Calculated properties

At the DFT (r2SCAN) level, Li6H5F (C2/m) shows an atomic volume of 8 Å³/atom.
According to hybrid DFT (HSE06), KNaSiF6 (Pnma) has a theoretical smallest direct band-gap energy E_g,dir of 9.63 eV and a theoretical energy gap including spin-orbit interaction of 9.62 eV.
At the r2SCAN shifted to the HSE06 gap level, BaSrCuO3 (Imm2) shows a theoretical optical absorption onset relative to E_g of 0.36 eV, a threshold energy for direct absorption of 10 per micrometer of 3.23 eV, a direct contribution to the absorption coefficient at 589 nm of 0.00 per μm and a theoretical maximum power conversion efficiency of a 0.5 μm thick solar cell from direct absorption of 2.3 %.
At the DFT (r2SCAN) level, MgNiCu14 (Amm2) shows a closest Cu–Cu contact distance of 2.50 Å, a first-neighbor distance r(Ni–Cu) of 2.52 Å and a first-neighbor distance r(Mg–Ni) of 2.54 Å.
At the r2SCAN+U level, Cr3(P2O7)2 (P21/c) shows a Cr 3d PDOS at E_F (states/eV/Cr atom) of 0.93, a P 3p PDOS at E_F (states/eV/P atom) of 0.011 and an O 2p PDOS at E_F (states/eV/O atom) of 0.040.
According to r2SCAN+U, SrCu2(SeO3)2Cl2 (P21) has a mean net atomic charge of Sr from Bader analysis of 1.69 e, a mean net atomic charge of Cu from Bader analysis of 1.22 e, a mean net atomic charge of Se from Bader analysis of 2.09 e, a mean net atomic charge of Cl from Bader analysis of -0.72 e and a mean net atomic charge of O from Bader analysis of -1.15 e.
At the DFT (r2SCAN) level, BaAg2GeS4 (I222) shows a theoretical smallest direct band-gap energy E_g,dir of 1.16 eV.
According to hybrid DFT (HSE06), NaBaUCl6 (P-31c) has a theoretical energy band gap of 3.4 eV.
According to DFT (r2SCAN), SrLa2Pt9 (R-3m) has a closest Pt–Pt contact distance of 2.71 Å, a first-neighbor distance r(La–Pt) of 3.11 Å and a first-neighbor distance r(Sr–Pt) of 3.17 Å.
According to r2SCAN + spin-orbit coupling, HfAuGa (F-43m) has a SOC-corrected r2SCAN band gap of 0.60 eV.
According to DFT (r2SCAN), CaYIr2Al (Imm2) has a bulk modulus B of 115 GPa.
At the DFT (r2SCAN) level, Cs2CaP2O6 (R-3m) shows a Bader volume averaged over Cs sites of 30.2 Å^3, a Bader volume averaged over Ca sites of 12.4 Å^3, a Bader volume averaged over P sites of 5.5 Å^3 and a Bader volume averaged over O sites of 16.1 Å^3.
According to hybrid DFT (HSE06), MgCd5P2Cl6 (P-3m1) has a theoretical smallest direct band-gap energy E_g,dir of 3.37 eV and a theoretical energy gap including spin-orbit interaction of 3.25 eV.
According to r2SCAN+rVV10, BaAs2S4 (P21/c) has an atomic volume of 25 Å³/atom.
At the r2SCAN shifted to the HSE06 gap level, K2Tc3S6 (C2/c) shows a principal refractive index at 589 nm (10° from a) of 3.52, a RI at 589 nm (12° from the c axis) of 3.85 and a refractive index at 589 nm for light polarized along b of 3.91.
At the DFT (r2SCAN) level, Ca2Pd3PtGe4 (P-4m2) shows an elastic constant C11 of 138 GPa, an elastic constant C12 of 60.7 GPa, an elastic constant C13 of 101 GPa, an elastic constant C33 of 145 GPa, an elastic constant C44 of 34.6 GPa and an elastic constant C66 of 13.7 GPa.
According to DFT (r2SCAN), Mg2IrSn (P63/mmc) has an ε″ (interband, 0.5 eV) of 12, an ε″ (interband, 0.75 eV) of 16, an ε″ (interband, 1 eV) of 17, an ε″ (interband, 1.25 eV) of 11, an ε″ (interband, 1.5 eV) of 13 and an ε″ (interband, 2 eV) of 14.
According to hybrid DFT (HSE06), Ca4SiP4 (P-43n) has a theoretical energy band gap of 1.9 eV.
According to r2SCAN+rVV10 shifted to the HSE06 gap, Ba2PdPH (P21/m) has a refractive index in the long-wavelength limit of 3.10, an optical permittivity ε_opt of 9.60, a refractive index n (λ = 589 nm) of 3.48, a long-wavelength Δn of 0.214, a birefringence Δn at 589 nm of 0.340 and a threshold energy for direct absorption of 1 per micrometer of 1.11 eV.
At the DFT (r2SCAN) level, TiVWMo (F-43m) shows a mean net atomic charge of Ti from Bader analysis of 1.16 e, a mean net atomic charge of V from Bader analysis of 0.54 e, a mean net atomic charge of W from Bader analysis of -1.00 e and a mean net atomic charge of Mo from Bader analysis of -0.70 e.
At the r2SCAN+rVV10 shifted to the HSE06 gap level, BaMnBiF (P4/nmm) shows a RI at 589 nm (polarization ⊥ c) of 3.40 and a n_c(589 nm) of 3.14.
At the DFT (r2SCAN) level, SrIr3Cu2 (P6/mmm) shows a logarithmic volume derivative of the magnetic moment of 4.99 and an incompressibility K of 169 GPa.
According to DFT (r2SCAN), Ca2Mg5As3N2 (I4/mmm) has an absorption cross section per particle volume (C_abs/V) for a small sphere immersed in water, 400 to 700 nm of 2.5 μm²/μm³ and an absorption cross section per particle volume (C_abs/V) for a small sphere immersed in water, 700 to 1350 nm of 13 μm²/μm³.
According to DFT (r2SCAN), La2Mg12Pt7 (P-6) has an atomic volume of 20 Å³/atom.